Simulation summary

Q: What does scalar-relativistic Hartree-Fock give for an isolated neutral Pt–Pt atom pair (most stable electronic state found, E = 0 for the dissociated atoms) (remark: not checked against measurements; lacks spin-orbit coupling, which matters here)?
A: The interaction potential at an internuclear distance of 1.2 Å is 130.0 eV, the interaction potential at an internuclear distance of 1.3 Å is 83.69 eV, the interaction potential at an internuclear distance of 1.4 Å is 53.51 eV, the interaction potential at an internuclear distance of 1.5 Å is 34.18 eV, the interaction potential at an internuclear distance of 1.6 Å is 21.53 eV and the interaction potential at an internuclear distance of 1.8 Å is 7.973 eV.

Q: What does GGA-PBEsol give for the band of the bend of OH bonded to Ru and Si (one mode per cell) at the reacting site after the step O-H* + RuCp2 → O-Ru(C5H5)* + CpH on Q³ α-cristobalite SiO₂(101) surface (4.9 SiOH nm⁻²) (1.6 nm² supercell) (remark: such values missed their lab check in r2SCAN+rVV10; the product may have lower forms)?
A: The harmonic wavenumber is 939 1/cm.

Q: What does transition-state theory on rev-vdW-DF2//r2SCAN+rVV10 give for the reaction MoO2Cl2 → MoO2Cl* + Cl* at a full inhibitor layer of 3-hexyne (bound by hexyne → C6H9* + ½ H2; 3.4 per nm²) on bare tungsten(110) (1.48 nm² periodic slab, gas held at 10 Pa) (remark: not checked against measurements; from a constrained structure, not a true saddle; the product can fall back, so it assumes a further step that takes 1 s; the top may be a constrained point on the way into the layer; with estimated vibrations)?
A: The base-10 logarithm of the per-site net rate in s⁻¹ at 250 °C, assuming no competing reactions is -3.1, the base-10 logarithm of the per-site net rate in s⁻¹ at 400 °C, assuming no competing reactions is -4.1 and the base-10 logarithm of the per-site net rate in s⁻¹ at 550 °C, assuming no competing reactions is -5.9.

Task: estimate the B3LYP-D4/C-PCM with no outer waters result for the aqueous [Pb(HO₂)₃]⁻ ion (distorted trigonal pyramidal, singlet, ligand bound by 3 O, protonated at O ×3; ligand, in any protonation state: peroxide).
Answer: harmonic wavenumber of the highest-frequency mode 3077 1/cm

Q: What does PBEsol + Boltzmann transport with a constant relaxation time give for the rhenium cobalt boride ReCoB in Pnma, no. 62 (geometry optimized at the r²SCAN level, axis convention b < a < c) (remark: the same calculation in r2SCAN missed its lab check on Hall coefficients for a constant mean free path; a component's sign depends on the scattering that is assumed; so anisotropic that a polycrystal's value can lie far from the mean)?
A: The ordinary R_H at 295 K (H ∥ a, low-field limit, negative if electron-like) is -0.500 ×10⁻¹⁰ m³/C, the ordinary Hall coefficient R_0 at 295 K in a weak field parallel to b (negative for electron-like carriers) is -4.17 ×10⁻¹⁰ m³/C, the ordinary Hall coefficient R_0 in the low-field limit (T = 295 K, H ∥ c, negative for electrons) is 1.12 ×10⁻¹⁰ m³/C and the orientationally averaged weak-field ordinary Hall coefficient at 295 K is -1.18 ×10⁻¹⁰ m³/C.

Task: estimate the LDA result for Li-P co-doped wurtzite AlN with 4.17% Li and 4.17% P on the cation sites (no applied stress, one SQS realization with cell contents Al₄₄Li₂P₂N₄₈) (remark: not checked against measurements).
Answer: a-axis lattice constant 3.083 Å and c-axis length 4.935 Å

Q: What does r2SCAN + Boltzmann transport with electron-phonon scattering give for FeB-type titanium monosilicide (b < c < a) (remark: this method missed its lab check)?
A: The ρ_ph along the a axis at 295 K is 21.0 μΩ-cm, the b-axis phonon-limited resistivity at 295 K is 20.2 μΩ-cm, the phonon-limited electrical resistivity along c at 295 K is 20.3 μΩ-cm, the phonon-limited ρ (295 K, from direction-averaged σ) is 20.5 μΩ-cm and the phonon-limited electron mean free path at 295 K, calculated as ρλ divided by the phonon-limited resistivity is 15.2 nm.

Q: What does ωB97X-D3(BJ) give for gaseous SiMe3(NEtMe)⁺ (doublet, cation of: (ethylmethylamino)trimethylsilane)?
A: The Si Hirshfeld charge is 0.46 e, the net Hirshfeld charge of each methyl (CH3) ligand is -0.01 e, the sum of Hirshfeld atomic charges over the ethylmethylamido ligand is 0.56 e, the spin population (Hirshfeld) of the silicon atom is 0.03, the Hirshfeld spin density on each methyl ligand is 0 and the Hirshfeld spin population on the NEtMe ligand is 0.92.

Task: estimate the PBE0-D3(BJ)//ωB97X-D3(BJ) result for the product complex for the gas-phase abstraction reaction AlH(CH₃)₂ + NH₂ → AlH(CH₂)(CH₃) + NH₃ (in the doublet electronic state) (remark: not checked against measurements).
Answer: ΔH(298 K) relative to separated reactants -136.1 kJ/mol

Q: What does r2SCAN on r2SCAN+rVV10 geometries give for a Si atom (bonded to C and 3 Cl) of gaseous trichloro(methyl)silane (SiMeCl3) (free molecule)?
A: The net Bader charge of the silicon atom in the ground state is 2.86 e and the atoms-in-molecules (AIM) charge on Si with the core vacancy present and its charge counted is 2.19 e.

Q: What does HSE06-D3//r2SCAN+rVV10 give for Mo(CO)₆ on the fluorinated β-Ga₂O₃(010) surface carrying 2.9 terminal and 8.7 bridging F atoms per nm² (intact molecule, surface coverage 0.73 nm^-2) (remark: not checked against measurements; the surface is metastable, as it has a lower form)?
A: The E_slab+ads − E_slab − E_ads,free is -0.92 eV.

Task: estimate the HSE06 on r2SCAN geometries result for an O atom (bonded to 1 In, 1 Ga and 1 Zn; 3.83 Å from the defect) at an O vacancy holding one H (charge -1; as H on metal; the missing O was bonded to 2 In, 1 Ga and 1 Zn; nearest metals Zn at 1.8 Å, In at 1.8 Å, Ga at 1.9 Å, In at 2.7 Å and Ga at 3.3 Å) in InGaZnO₄ (amorphous, quench rate = 270 K/ps) (remark: such values missed their lab check; a learned potential made the glass; it may ionize in a larger cell; metals trap two of the electrons, and in HSE06 such forms are almost never as stable as charge +1; includes a lasting rearrangement of the glass).
Answer: ¹⁷O quadrupolar coupling constant C_Q -3.50 MHz

Q: What does PBE0-D3(BJ) on a saddle from the learned potential OrbMol-v2 give for the bimolecular gas-phase insertion step SiH₂ + TiI₄ → Ti(SiH₂I)I₃ (remark: not checked against measurements; DFT didn't confirm this saddle)?
A: The saddle-point electronic energy relative to the reactant asymptote on the singlet PES (step 2 of 2) is -192.4 kJ/mol.

Q: What does r2SCAN-D4//ωB97X-D3(BJ) give for the gas-phase dissociative ionization e⁻ + SiCl3(dmae) → SiCl3⁺ + dmae + 2 e⁻ (dmae: 2-dimethylaminoethoxo) (remark: not checked against measurements)?
A: The thermochemical reaction threshold ΔE(0 K) is 12.49 eV.

Task: estimate the r²SCAN result for wz-Al₀.₇₅Sc₀.₂₅N with O impurities on 6.25% of anion lattice sites, compensated by vacancies on 2.08% of cation lattice sites ((0001) film, equibiaxial strain +3%, one SQS realization (Al₃₅Sc₁₂N₄₅O₃), single polarization domain) (remark: the same calculation in r2SCAN+rVV10 missed its lab check).
Answer: piezoelectric charge constant d33,f of a clamped film, perpendicular to the film plane 15.38 pm/V

Task: estimate the RPBE result for a threefold-coordinated N with a dangling bond (bonded to three Ga) near Si<sub>3</sub>N<sub>4</sub>/Al<sub>0.25</sub>Ga<sub>0.75</sub>N interfaces on polar Al<sub>0.25</sub>Ga<sub>0.75</sub>N faces (0.9 Å into the Al0.25Ga0.75N from interface 2, the N face, (000-1), of Al0.25Ga0.75N against Si3N4, total charge 0, reaction: N-H + H′2 → N-H′ + HH′) (remark: one path at one site in one model; an end point may not be fully relaxed; the path dips below its end; not checked against measurements).
Answer: ΔE_rxn 0.00 eV

Task: estimate the rev-vdW-DF2 result for the (101̄2) tantalum disilicide surface in P6₄22, no. 181 (outer planes as cut: Si/TaSi/Ta/TaSi at depths of 0.0/0.4/0.8/1.3 Å) (remark: not checked against measurements).
Answer: surface energy per unit area (at mid-range chemical potentials) 2.76 J/m2, surface energy per unit area (Si-poor limit) 2.72 J/m2 and surface energy per unit area (Si-rich limit) 2.80 J/m2

Task: estimate the PBEsol ΔSCF on r2SCAN+rVV10 geometries result for a surface O atom (bonded to 3 Al; accepting an H bond from O; 2.9 Å below the adsorbate-free surface's top heavy atom) beside intact adsorbed SiF2 on amorphous Al₂O₃ bearing 7.2 OH groups per square nanometer (adsorbed at an areal density of 0.90/nm²) (remark: its lab check passed, but had no case like this; one small patch, and a learned potential made the glass; the surface is metastable, as it has a lower form; a bond of the surface opens).
Answer: O 1s BE (vs. E_vac of the adsorbate-free surface, one-point calibration to experiment) 536.06 eV and O 1s CLS relative to the substrate component 0.01 eV

Q: What does r2SCAN with spin–orbit coupling + Boltzmann transport with a constant mean free path give for Cu₂HfIn intermetallic in Fm3̄m, no. 225 (r2SCAN-relaxed structure) (remark: the same calculation in r2SCAN missed its lab check)?
A: The ordinary Hall coefficient R_0 in the weak-field limit at 295 K (negative for electron-like carriers) is -2.57 ×10⁻¹⁰ m³/C.

Task: estimate the r2SCAN+rVV10 result for a free-standing SnO₂(101) thin film (rutile, P42/mnm, 6 cation layers) (after in-plane lattice relaxation, areas referred to the as-cut slab, bare surfaces) (remark: not checked against measurements).
Answer: average net cation charge from Bader analysis in cation layer 1 from the surface, mean of both surfaces 2.48 e, average net cation charge from Bader analysis in cation layer 2 from the surface, mean of both surfaces 2.60 e and average net cation charge from Bader analysis in cation layer 3 from the surface, mean of both surfaces 2.61 e

Q: What does r²SCAN give for an O atom (bonded to 2 In and 1 Ga; 2.99 Å from the defect) at interstitial H (charge -1; as H on metal; nearest metals Ga at 1.8 Å, Zn at 1.9 Å, In at 2.0 Å, Ga at 3.3 Å and Zn at 3.7 Å) in amorphous In-Ga-Zn-O (In:Ga:Zn = 2:2:1) (remark: such values missed their lab check; a learned potential made the glass; usually not the lowest form at this charge)?
A: The ¹⁷O quadrupolar coupling constant C_Q is 4.84 MHz and the electric field gradient asymmetry parameter is 0.75.

Task: estimate the PBE0-D3(BJ) result for gaseous ZrCl3(OCH2CF3).
Answer: Zr-Cl bond distance, center to ligand 2.330 Å, Zr-O bond distance, center to ligand 1.883 Å, IAO charge on the central Zr 1.37 e and central-atom Zr charge from Bader charge analysis 2.46 e

Task: estimate the r2SCAN+rVV10 result for RuO₄ on bare C-type (bixbyite) In₂O₃(111) (intact molecule, surface coverage 0.56 nm^-2) (remark: the gap nearly closes, so it's sensitive to the cell and method).
Answer: net QTAIM charge of the adsorbate -0.19 e and E_vac(after adsorption) − E_vac(before adsorption) 0.07 eV

Q: What does rev-vdW-DF2 give for the reaction SiClI2* → SiClI* + I* on Si-terminated ZrSi2(021) (axes c < a < b) (remark: this method missed its lab check)?
A: The transition-state energy relative to the adsorbed reactant is 0.26 eV.

Q: What does detailed balance with unit sticking on r2SCAN+rVV10//rev-vdW-DF2 give for cyclo-CH₂CH₂CH₂CH₂CH₂_ads at the Ir(111) surface (remark: the same calculation in rev-vdW-DF2 missed its lab check on binding energies)?
A: The log10 of the rate constant for desorption in s⁻¹ at 200 °C is 7.6, the log10 of the rate constant for desorption in s⁻¹ at 300 °C is 9.1 and the log10 of the rate constant for desorption in s⁻¹ at 400 °C is 10.1.

Q: What does rev-vdW-DF2 give for the reaction RhO(MeCp)* → RhO* + (MeCp)* on Rh(211)?
A: The Rh-C bond length in the transition state (breaking bond) is 2.15 Å, the modulus of the imaginary harmonic frequency of the transition structure on a rigid slab is 119 1/cm, the Bader charge on the adsorbate in the transition state (net) is -0.76 e and the ΔZPE‡ (forward) is -0.09 eV.

Task: estimate the r2SCAN with spin–orbit coupling + Boltzmann transport with a constant mean free path result for LuOs3B2 in P6/mmm (r2SCAN structure) (remark: the same calculation in r2SCAN missed its lab check; the mean Hall coefficient's sign depends on the scattering that is assumed).
Answer: Hall carrier density at 295 K from the absolute value of the average Hall coefficient 6.72 ×10²² cm⁻³ and Hall mobility at 295 K divided by the mean free path in nm 0.619 cm²/Vs

Task: estimate the DD-PBE0 on HSE06 geometries result for the C_{N}–Hᵢ pair in 2H-aluminium nitride (charge +1, spin 1/2, about Cs symmetry, nucleus: N with 4 Al at 1.87 to 1.90 Å, 3.03 Å from the atom with the most spin, mean of 2 alike).
Answer: ¹⁴N isotropic hyperfine coupling constant 3.80 MHz, axial part b of the ¹⁴N hyperfine interaction (A∥ = a_iso + 2b) 2.94 MHz, ¹⁴N quadrupole coupling constant e²qQ/h 0.24 MHz and atomic spin population (Voronoi partitioning) 0.052 electrons

Task: estimate the ωB97X-D3(BJ) result for the gas-phase ligand exchange RhCl(PF3)2 + Zn(C2H5)2 → Rh(C2H5)(PF3)2 + Zn(C2H5)Cl.
Answer: R_Rh–Cl (reacting bond in reactant 1) 2.26 Å, Rh–Cl Mayer bond order in the first reactant (reacting bond) 0.86, Hirshfeld atomic charge on rhodium in reactant 1 0.13 e, d(Zn–C) of the reacting bond in the second reactant 1.96 Å, Mayer bond order of the second reactant's reacting zinc–carbon bond 0.97 and Hirshfeld charge of the zinc atom in the second reactant 0.48 e

Q: What does harmonic transition-state theory on optB88-vdW//rev-vdW-DF2 give for the reaction AlH3I* + Cu* → AlH2I* + CuH* on Cu(111) (remark: the same calculation in rev-vdW-DF2 missed its lab check on barriers; a bond is so stretched that an adsorbate may be little more than its pieces)?
A: The log10 of the forward rate coefficient in s⁻¹ per surface site at 200 °C, for unit coverages of the reactants is 11.5, the log10 of the forward rate coefficient in s⁻¹ per surface site at 300 °C, for unit coverages of the reactants is 11.8 and the log10 of the forward rate coefficient in s⁻¹ per surface site at 400 °C, for unit coverages of the reactants is 12.0.

Task: estimate the LAK + defect scattering theory result for the Sb_{Mo} defect in molybdenum in Im3̄m, no. 229.
Answer: dilute-limit defect resistivity per at.% 7.65 μΩ cm per at.%

Task: estimate the r²SCAN result for the Hᵢ–Nᵢ pair in m-hafnium(IV) oxide (charge +2, C1 symmetry, local vibrational mode: the highest of 4, mainly a stretch of N-H) (remark: the structure may be metastable in r2SCAN).
Answer: Δω_harm (H→D at the defect) -868.4 1/cm, harmonic H/D frequency ratio with the defect's H replaced by D 1.365 and harmonic ¹⁴N → ¹⁵N isotope shift for the defect N atom -7.5 1/cm